Simulation summary

## Ni2TaTe3, substitutional cobalt impurity at the nickel site (Co_Ni) (9-fold site) in a sheet, 1 in 12
SevenNet-l3i5 (machine-learned potential) results
energy of substitution: 0.2 eV

## Cd2RbCsSb2 (P-3m1, No. 164), substitutional bismuth impurity at the antimony site (Bi_Sb), 1 in 8
MS1 results
remark: doubtful: it includes the strain energy of another functional's geometry
energy of substitution: 0.3 eV

## GaZnBa (P6_3/mmc, No. 194), substitutional calcium impurity at the barium site (Ca_Ba), 1 in 8
GGA-PBEsol results
energy of substitution: 0.0 eV

## Hg3Cd3MgS7 (P1, No. 1), substitutional aluminum impurity at the mercury site (Al_Hg) (site 1 of 3), 1 in 6
r²SCAN+D3(BJ)+SOC results
remark: doubtful: it includes the strain energy of another functional's geometry
energy of substitution: -1.6 eV

## Cd2BeO3 (Cmc2_1, No. 36), substitutional zinc impurity at the cadmium site (Zn_Cd), 1 in 16
r²SCAN results
energy of substitution: -0.7 eV

## Ga4Ir2RuSr (R-3m, No. 166), substitutional sodium impurity at the strontium site (Na_Sr), 1 in 4
BEEF-vdW results
remark: doubtful: it includes the strain energy of another functional's geometry
energy of substitution: 1.5 eV

## kesterite-type ZnCu2GeTe4, substitutional chromium impurity at the copper site (Cr_Cu) (site 2 of 2), 1 in 8
optPBE-vdW results
remark: doubtful: it includes the strain energy of another functional's geometry
energy of substitution: 0.9 eV

## In5CuNi6 (P-6m2, No. 187), substitutional cadmium impurity at the indium site (Cd_In) (site 2 of 4), 1 in 15
BEEF-vdW results
energy of substitution: 0.3 eV

## Hf3C2Si (P6_3/mmc, No. 194), substitutional niobium impurity at the hafnium site (Nb_Hf) (3-fold site), 1 in 18
HSE results
remark: doubtful: it includes the strain energy of another functional's geometry
energy of substitution: 0.6 eV

## GaMg2 (P-62m, No. 189), substitutional lead impurity at the magnesium site (Pb_Mg) (13-fold site), 1 in 18
TM results
remark: doubtful: it includes the strain energy of another functional's geometry
energy of substitution: 0.6 eV

## Sc2YN3 (Cmcm, No. 63), substitutional sulfur impurity at the nitrogen site (S_N) (next to 4 Sc and 1 Y), 1 in 18
MACE-MPA-0 (machine-learned potential) results
energy of substitution: 0.3 eV

## Hf3Si2 (P4/mbm, No. 127), substitutional lead impurity at the hafnium site (Pb_Hf) (6-fold site), 1 in 18
r²SCAN results
energy of substitution: 3.8 eV